Computed values

Crystal; Symmetry; Functional; net spin moment [μ_B/atom]
NaTeO3; R3, No. 146; r²SCAN; 0.00
RaHfSe3; C2/m; r²SCAN+rVV10; 0.00